Calculated properties

Compound & Space group & Case & Method & Remark & Result \\
\hline
monoclinic zirconium oxide & - & $\mathrm{Mg_{i}}$ center & HSE06 hybrid DFT & a lower state may be missing; a charge may not be stable; the host's gap may be too narrow; this method missed its lab check & (2+/+) CTL above the VBM 4.75 eV; (2+/+) CTL below the CBM 0.52 eV; (+/0) CTL above the VBM 4.78 eV; (+/0) CTL below the CBM 0.48 eV \\
beta-gallia & - & ($\mathrm{Ti_{Ga}}$–$\mathrm{N_{O}}$) defect complex, charge-state-specific ground-state geometry & HSE06 hybrid DFT & the pair may not be bound; not checked against measurements & (2+/+) CTL above the VBM 1.40 eV; pressure coefficient of ε(+2/+1) − E$_V$ -10 meV/GPa; pressure coefficient of E$_C$ − ε(+2/+1) 56 meV/GPa \\
wurtzite beryllia & - & $\mathrm{Co_{i}}$ center & DD-RSH-CAM & a lower state may be missing; less sure for a partly filled d or f shell; a charge may not be stable; the host's gap may be too wide; this method missed its lab check & (0/-) CTL above the VBM 9.70 eV; (0/-) CTL below the CBM 1.97 eV; (-/2-) CTL above the VBM 9.80 eV; (-/2-) CTL below the CBM 1.87 eV \\
alpha-quartz silicon dioxide & P3$_2$21 & $\mathrm{Ir_{Si}}$ center, charge-state-specific ground-state geometry & HSE06 hybrid DFT & not checked against measurements & (0/-) CTL above the VBM 4.48 eV; pressure coefficient of ε(0/-1) − E$_V$ -134 meV/GPa; pressure coefficient of E$_C$ − ε(0/-1) 239 meV/GPa \\
cubic yttrium(III) oxide & Ia$\bar{3}$ & $\mathrm{Ti_{Y}}$ center, Wyckoff 8a site, 6-fold coordinated by O, mean neighbour distance 2.28 Å & r2SCAN with HSE06 band edges & less sure for a partly filled d or f shell; the carriers may be the host's own; a charge may not be stable; the host's gap may be too narrow; this method missed its lab check & (0/-) CTL above the VBM 5.26 eV; (0/-) CTL below the CBM 0.39 eV \\
zinc(II) oxide & - & $\mathrm{Mn_{Zn}}$ center, spin magnetic moments of 4 and 5 μB in charge states +1 and 0, respectively & HISS & this method missed its lab check & (+/0) CTL above the VBM 1.31 eV; (+/0) CTL below the CBM 2.15 eV \\
4% biaxially stretched free-standing 2H-WSe$_2$ monolayer containing one tungsten monovacancy & - & - & HSE06 hybrid DFT & such values missed their lab check & (-/2-) CTL above the VBM 1.74 eV; (-/2-) CTL below the CBM -0.25 eV; ε(-1/-2) − E$_{vac}$ -3.85 eV \\
YAG (yttrium aluminum garnet) & Ia$\bar{3}$d & $\mathrm{As_{O}}$ center & DD-RSH-CAM & the host's gap may be too wide; this method missed its lab check & (3+/+) CTL above the VBM 4.21 eV; (3+/+) CTL below the CBM 3.88 eV; (+/0) CTL above the VBM 4.82 eV; (+/0) CTL below the CBM 3.27 eV; (0/-) CTL above the VBM 5.09 eV; (0/-) CTL below the CBM 3.00 eV \\
Sn on Se's site in free-standing monolayer 1T-SnSe2 & - & - & rev-vdW-DF2 & a carrier spreads over the cell; such values missed their lab check & (+/0) CTL above the VBM 0.31 eV; (+/0) CTL below the CBM 0.41 eV; ε(+1/0) − E$_{vac}$ -5.87 eV \\
zinc(II) selenide & - & $\mathrm{La_{Zn}}$ center & DD-RSH-CAM + a hydrogenic model with r2SCAN's band mass & less sure for a partly filled d or f shell; this method missed its lab check & (+/0) CTL above the VBM 3.06 eV; (+/0) CTL below the CBM 0.02 eV \\
indium gallium zinc oxide & R3m & $\mathrm{Sn_{In}}$ center & DD-RSH-CAM + a hydrogenic model with r2SCAN's band mass & the host's gap may be too wide; this method missed its lab check & (+/0) CTL above the VBM 4.44 eV; (+/0) CTL below the CBM 0.03 eV \\
baddeleyite-type hafnium dioxide & - & ($\mathrm{V_{O}}$–$\mathrm{V_{O}}$) defect complex, charge-state-specific ground-state geometry & r2SCAN meta-GGA & its two charges lie on unlike sites or axes; not checked against measurements & (0/-) CTL above the VBM 4.07 eV; pressure coefficient of ε(0/-1) − E$_V$ 5 meV/GPa; pressure coefficient of E$_C$ − ε(0/-1) 1 meV/GPa \\